DFT results

LDA+U predicts that La2NiO4 [I4/mmm] (at 2 GPa) has a N(E) within ~0.2 eV of E$_F$ of 0.522 states/eV per atom, an electron spin polarization in an energy window around E$_F$ of -61.03 % and a largest single-site spin moment (m$_{max}$) of 0.888 μ_B. When La2NiO4 (phase not stated) at ambient pressure is measured, the ordered moment is 1.68 μB (for Ni, neutron diffraction).

GFN1-xTB (tight binding) predicts that MoSi$_3$C$_4$ [#156] has a N(E) within ~0.2 eV of E$_F$ of 0.437 states/eV per atom.

PBEsol gives VSnS$_3$Se [#156] a N(E) within ~0.2 eV of E$_F$ of 0.256 states/eV per atom, an electron spin polarization in an energy window around E$_F$ of 83.20 % and a largest single-site spin moment (m$_{max}$) of 1.082 μ_B.

LDA gives RuCoNiSi$_6$ [#44] (at 16 GPa) a N(E) within ~0.2 eV of E$_F$ of 0.305 states/eV per atom.

optB88-vdW predicts that ZrReS2Te2 [P-6m2] (on the lattice of MoReS2Te2) has a N(E) within ~0.2 eV of E$_F$ of 0.947 states/eV per atom.

PBEsol gives GaGeSbTe4 [I-4m2] a N(E) within ~0.2 eV of E$_F$ of 0.488 states/eV per atom.

PBE gives CeSi [#62] (-1% uniaxial strain along [010]) a N(E) within ~0.2 eV of E$_F$ of 2.851 states/eV per atom, an electron spin polarization in an energy window around E$_F$ of 53.83 %, a largest single-site spin moment (m$_{max}$) of 0.655 μ_B, an elastic strain energy of 0.691 meV/atom and a σ (uniaxial, tension positive) of -0.968 GPa.

PBEsol gives Ni [Im-3m] (at 5 GPa) a N(E) within ~0.2 eV of E$_F$ of 1.786 states/eV per atom and a mean carrier speed at the Fermi energy of 2.973 10⁵ m/s.

WC predicts that B2 MgAu has a N(E) within ~0.2 eV of E$_F$ of 0.271 states/eV per atom, a mean carrier speed at the Fermi energy of 13.05 10⁵ m/s, a ħω_p (directional average) of 8.834 eV and an orientationally averaged ρλ figure of merit of 8.733 10⁻¹⁶ Ω m².

PBEsol predicts that TaNb$_3$CN$_3$ [#25] has a N(E) within ~0.2 eV of E$_F$ of 0.372 states/eV per atom.

WC predicts that Hf$_4$Al$_2$CN [#164] has a N(E) within ~0.2 eV of E$_F$ of 0.353 states/eV per atom.

RPBE gives a freestanding sheet of HfVS$_4$ (+4% biaxial strain in its plane) a N(E) within ~0.2 eV of E$_F$ of 0.610 states/eV per atom, an electron spin polarization in an energy window around E$_F$ of 98.98 %, a largest single-site spin moment (m$_{max}$) of 1.320 μ_B, an elastic strain energy of 29.08 meV/atom and an avg. in-plane σ$_{2D}$ (tension > 0) of 2.996 N/m.

WC predicts that HfWO$_4$ [#123] has a N(E) within ~0.2 eV of E$_F$ of 0.684 states/eV per atom.

revPBE gives PbGe$_3$ [#12] a N(E) within ~0.2 eV of E$_F$ of 0.124 states/eV per atom.

PBE gives rhombohedral BiFeO3 [R3c] (+1.6% uniaxial strain along [0001]) (remark: not the ground state) a N(E) within ~0.2 eV of E$_F$ of 0.597 states/eV per atom, an electron spin polarization in an energy window around E$_F$ of -53.77 % and a largest single-site spin moment (m$_{max}$) of 3.214 μ_B. In the lab, unstrained BiFeO3 (R3c) shows an ordered moment of 3.75 μB (for Fe).

PBEsol gives 1T-TiSe$_2$ (+0.8% biaxial strain in the (0001) plane) a N(E) within ~0.2 eV of E$_F$ of 0.309 states/eV per atom and a mean carrier speed at the Fermi energy of 3.781 10⁵ m/s.